First-principles data

[r²SCAN] Ga₄Mg (Imma, No. 74): real part of the dielectric constant at a wavelength of 633 nm = -43, imaginary part of the dielectric function at 633 nm = 25
[r²SCAN] AlZn₂La₃ (P3̄m1, No. 164): minimum lanthanum–zinc bond distance d_min = 3.25 angstrom, minimum lanthanum–aluminum bond distance d_min = 3.27 angstrom
[r2SCAN shifted to the HSE06 gap] CuErPbS₃ (Cmcm, No. 63): refractive index extrapolated to infinite wavelength = 2.84, high-frequency dielectric constant = 8.05, index of refraction n for 589 nm light = 3.10, Δn(λ → ∞) = 0.122, Δn at 589 nm = 0.150, direct absorption edge (α = 1 μm⁻¹) = 2.67 eV
[r2SCAN+rVV10] Bi₂Te (I4₁/amd, No. 141): density of electronic states at εF = 0.29 per eV per atom
[r²SCAN] Cd₂OS (P3m1, No. 156): Pugh's ratio B/G = 5.03, longitudinal sound velocity vL = 4.14 km/s, transverse sound velocity = 1.64 km/s, mean sound speed = 1.86 km/s, Debye temperature θD = 202 K, κph,min = 0.55 W/(m·K)
[r²SCAN] Mg4Co7As6 (Im-3m): real part of the dielectric constant at a wavelength of 633 nm = 2.0, imaginary part of the dielectric function at 633 nm = 24
[r²SCAN] Pt₂BaP₃ (P2₁/c, No. 14): electron density-of-states effective mass = 1.1 m0, effective density of states in the conduction band at room temperature = 2.9e+19 cm⁻³, E_CB2 − E_CB1 = 0.00 eV, valence-band hole effective mass = 0.49 m0, density-of-states mass md* for holes = 0.50 m0, effective valence band density of states (300 K) = 8.9e+18 cm⁻³
[r²SCAN] Ta3NbMo8 (Immm): imaginary part of the dielectric constant due to interband transitions at 3 eV = 24, imaginary part of the dielectric constant due to interband transitions at 5 eV = 20
[r²SCAN] Al₄Pd₂CaSr (Amm2, No. 38): free-carrier plasma frequency = 4.56 eV, Fermi velocity vF (rms) = 6.31 ×10⁵ m/s, bulk resistivity × electron mean free path = 16.0 ×10⁻¹⁶ Ω m², smallest principal plasma frequency = 3.80 eV, maximum plasma frequency = 4.98 eV, product of bulk resistivity and mean free path (ρ0λ) along the optimal axis = 14.1 ×10⁻¹⁶ Ω m²
[r2SCAN+U+rVV10] Mn₂CuO₆ (P3̄1m, No. 162): magnetization = 0.39 T, P(EF) = 84 %
[r²SCAN] In₂Fe₃S₂ (R3̄m, No. 166): Fe 3d electron count per atom (filled states) = 6.7, iron 3d band centre (filled states only, Fermi level at zero) = -2.88 eV, In 5s electron count per atom (filled states) = 1.4, indium 5s band centre (filled states only, Fermi level at zero) = -5.50 eV, In 5p electron count per atom (filled states) = 2.0, indium 5p band centre (filled states only, Fermi level at zero) = -3.51 eV
[r²SCAN] NaLiYCl5 (C2/c): non-SOC r2SCAN band gap = 5.42 eV